Simulation summary

When one impact of a neutral 50 eV Ar atom on rearranged form of amorphous Si3N4 with NH2 and NH (incident at 55° from the normal, on a line that passes 1.34 Å from H 2.4 Å below the top and 1.36 Å from N 3.0 Å below the top, slab at 0 K, depths below the host's highest atom, negative above it) is calculated with r²SCAN molecular dynamics (remark: one trajectory, not a mean; a learned potential made the glass), the r(projectile–nearest atom) at t = 151 fs is 3.48 Å.